crystal	space group	theory	remark	magnetic moment per atom [μB/atom]
InMnY	Amm2	r2SCAN	the magnetic order is undecided	0.33
TaSeBr	P$\bar{1}$	r2SCAN	-	0.00